DFT results

formula & space group & theory & result \\
\hline
CsFeInCl6 & C2 & r²SCAN+U+rVV10 shifted to the HSE06 gap & RI at 589 nm (16° from the c axis) 1.72; RI at 589 nm (along b) 1.73; principal refractive index at 589 nm (17° from a) 1.74 \\
tetragonal Tl$_{2}$PtBrCl$_{5}$ & I4mm, No. 107 & r²SCAN+rVV10 shifted to the HSE06 gap & ordinary-ray index of refraction at a wavelength of 589 nm 2.29; real part of the refractive index for E ∥ c at 589 nm 2.35 \\
monoclinic CsTlWS$_{4}$ & P2$_{1}$/m, No. 11 & r²SCAN+rVV10 shifted to the HSE06 gap & RI at 589 nm (7° from the c axis) 2.43; RI at 589 nm (along b) 2.59; RI at 589 nm (almost normal to the bc plane) 2.63 \\
orthorhombic Ba$_{2}$InCrTe$_{5}$ & Cmc2$_{1}$, No. 36 & r²SCAN+rVV10 shifted to the HSE06 gap & RI at 589 nm (along a) 3.08; RI at 589 nm (along b) 2.96; real part of the refractive index for E ∥ c at 589 nm 3.11 \\
PaIBr & C2/m & r²SCAN+rVV10 shifted to the HSE06 gap & real part of the refractive index for E ∥ c at 589 nm 2.63; RI at 589 nm (along b) 3.28; n(589 nm) for E ⊥ bc 2.77 \\
Na2SrPuSe4 & P2/m & r²SCAN+rVV10 shifted to the HSE06 gap & RI at 589 nm (17° from the c axis) 2.19; principal refractive index at 589 nm (37° from a) 2.46; RI at 589 nm (along b) 2.50 \\
triclinic TlPb$_{2}$AlF$_{8}$ & P$\bar{1}$, No. 2 & r²SCAN shifted to the HSE06 gap & principal refractive index at 589 nm (30° from a) 1.75; principal refractive index at 589 nm (31° from b) 1.77; RI at 589 nm (34° from the c axis) 1.79 \\
C12H8Br2N4Ni & Pnnm & r²SCAN+rVV10 shifted to the HSE06 gap & RI at 589 nm (along a) 1.96; RI at 589 nm (along b) 2.04; real part of the refractive index for E ∥ c at 589 nm 1.65 \\
triclinic K$_{2}$BiAuCl$_{6}$ & P1, No. 1 & r²SCAN+rVV10 shifted to the HSE06 gap & RI at 589 nm (13° from the c axis) 1.86; principal refractive index at 589 nm (62° from a) 1.89; principal refractive index at 589 nm (30° from b) 1.97 \\
triclinic Ag(C$_{6}$H$_{6}$N$_{4}$)(PF$_{6}$) & P$\bar{1}$, No. 2 & r²SCAN+rVV10 shifted to the HSE06 gap & RI at 589 nm (39° from the c axis) 1.51; RI at 589 nm (51° from the c axis) 1.75; principal refractive index at 589 nm (30° from b) 1.84 \\
trigonal Rb$_{3}$Ag$_{2}$ZnF$_{9}$ & P$\bar{3}$m1, No. 164 & r²SCAN shifted to the HSE06 gap & ordinary-ray index of refraction at a wavelength of 589 nm 0.18; real part of the refractive index for E ∥ c at 589 nm 0.53 \\
monoclinic ZnMnTa$_{2}$O$_{8}$ & C2, No. 5 & r²SCAN+U shifted to the HSE06 gap & RI at 589 nm (along b) 2.32; RI at 589 nm (27° from the c axis) 2.36; principal refractive index at 589 nm (42° from a) 2.43 \\
tetragonal Ce$_{2}$CdN$_{2}$Te$_{2}$ & P4$_{2}$/nmc, No. 137 & r²SCAN shifted to the HSE06 gap & ordinary-ray index of refraction at a wavelength of 589 nm 3.90; real part of the refractive index for E ∥ c at 589 nm 3.92 \\
triclinic CuC$_{4}$NH$_{3}$I & P$\bar{1}$, No. 2 & r²SCAN+rVV10 shifted to the HSE06 gap & principal refractive index at 589 nm (9° from a) 2.26; principal refractive index at 589 nm (22° from b) 2.43; refractive index at 589 nm nearly normal to the ab plane 2.56 \\
trigonal Gd$_{2}$SiBr$_{2}$ & P$\bar{3}$m1, No. 164 & r²SCAN+rVV10 shifted to the HSE06 gap & ordinary-ray index of refraction at a wavelength of 589 nm 1.71; real part of the refractive index for E ∥ c at 589 nm 3.31 \\
monoclinic PbU$_{2}$S$_{5}$ & P2$_{1}$/c, No. 14 & r²SCAN shifted to the HSE06 gap & principal refractive index at 589 nm (29° from a) 2.75; RI at 589 nm (29° from the c axis) 2.90; RI at 589 nm (along b) 3.31 \\